Calculated properties

When H3C–Si–O–Si(O)–CH3 dimers at +1.5% strain is calculated with DFT (PBE), the strain and crowding energy is 0.76 eV per dimer and the ionisation energy is 3.95 eV. We ran r²SCAN+rVV10 on KAc2Pd2Pt (Cmcm) and found that its computed band gap is 0.00 eV. We ran DFT (r2SCAN) on WReSiB (Cmcm) and found that its volume is 11.8 Å³ per atom. We ran RPBE on the orthorhombic Pt2LaSi (131) surface (Cmcm, orthorhombic) and found that its adsorption energy of C by RPBE is 3.20 eV, its adsorption energy of CH3 by RPBE is 0.16 eV and its adsorption energy of C less that of CH3 by RPBE is 3.04 eV. When Si: silicon with 1 As, 1 F and 2 H added, and 2 Si removed, structure 94bae4 is calculated with our DFT code (PBEsol), the energy from the start is -1.46 eV. We ran DFT (r2SCAN) on the tetragonal lutetium tantalate (001) surface (I41/a, tetragonal) (against: SiC) and found that its semilocal ionisation energy is 7.97 eV and its semilocal electron affinity is 3.09 eV. When threefold F in HfO2, 3 nm on 1.4 nm of SiO2 with a dipole of −0.2 V is calculated with our DFT code (r²SCAN, Freysoldt), the binding energy is 0.000 eV, the log10 of the threshold drift in mV is -0.549, the log10 of the gate leakage in A/cm² is -3.86 and the log10 of the telegraph noise in µV is 2.27. When Ce center in the {Lu9Y3}[Al8](Al12)O48 lattice is calculated with DFT (PBEsol), the lattice constant of the host is 11.873 Å. When the monoclinic Ni2NaAs2 (111) surface (C2/m, monoclinic) (NM calculation) is calculated with DFT (r2SCAN), the work function is 4.12 eV. We ran VASP (PBEsol with hybrid band edges) on InP, doped with 10^16.7 cm⁻³ Zn, grown at 1000 °C with anion share 0.4 and found that its log10 of the holes per cm³ is 16.68, its log10 of the compensating charge per cm³ is 15, its log10 of the solubility per cm³ is 19.62 and its supersaturation is -1.06 eV. We ran DFT (r2SCAN) on rhombohedral Np2SbAs (R-3m, rhombohedral) and found that its magnetic moment is 1.99 μB per atom. When Al36Ga12N48:Sn at a strain of +2% is calculated with our DFT code (r²SCAN, Freysoldt), the (+/−) depth is 0.103 eV and the correlation energy U is -0.0527 eV. We ran r²SCAN+rVV10 on orthorhombic Cs3H2F4I (Amm2, orthorhombic) (NM calculation) and found that its formation energy is -2.30 eV per atom. When the Cd point defect in the Ga30In6N36 host is calculated with VASP (PBE+U), the barrier to hole capture is 0.0293 eV and the log10 of the hole capture coefficient is -4.89 cm³/s. We ran DFT (r2SCAN) on the tetragonal Ni2MgLa2 (201) surface (P4/mbm, tetragonal) (NM calculation) and found that its work function is 2.96 eV. We ran DFT (r2SCAN) on the orthorhombic ZnPtYb (101) surface (Pnma, orthorhombic) and found that its surface energy is 1.21 J/m². When LaNbN2 (R-3m) is calculated with DFT (r2SCAN), the volume is 13.5 Å³ per atom. We ran DFT (r2SCAN) on ZnRe2O8 (P-3m1) and found that its formation energy is -1.75 eV per atom. We ran DFT (r2SCAN) on the (211) surface of Ac4Sb3 (I-43d) and found that its surface energy is 0.76 J/m². We ran r²SCAN+rVV10 on β-palladium hydride and found that its formation energy is -0.08 eV per atom. We ran DFT (PBE) on the orthorhombic Ag2La (011) surface (Imma, orthorhombic) and found that its work function is 3.05 eV. When GaInAsSb grown cation-first on Ga3InAs4 that is strained by −0.5% is calculated with VASP (PBE) (remark: positive if it keeps its carrier in the second material), the valence band offset is -0.557 eV and the conduction band offset is -0.0565 eV. When the (111) surface of TlInCl6 (C2) is calculated with r²SCAN+rVV10, the surface energy is 0.22 J/m². When trigonal lithium hexafluorogermanate (P-31m, trigonal) is calculated with r²SCAN+rVV10, the magnetic moment is 0.00 μB per atom.